First-principles data

Task: estimate the r²SCAN result for the Cu_Ru-B_i pair in Ru (P63/mmc, #194) (96 atoms in the defect-free supercell).
Answer: Cu–B interatomic distance (most energetically favourable geometry identified) 1.94 angstrom